DFT results

[MACE-MPA-0 (machine-learned potential)] Au2 In1 Sm2 (Cmmm): volume = 25 Å³/atom
[PBEsol] N4 Zr5 (I4/m): volume = 13 Å³/atom